{"compound": "N interstitial at the Σ5 (310)[001] symmetric tilt GB in fcc Cu", "system": "one N atom per 0.20 nm² of boundary, pulled along its normal at 0 K with the lateral lattice held, 40-site bicrystal 3.6 Å across at its narrowest with boundaries 12 Å apart", "method": "DFT (PBEsol)", "remark": "not checked against measurements; usually a few % past an instability", "ideal tensile strength σ_max (peak normal stress) [GPa]": 14.4}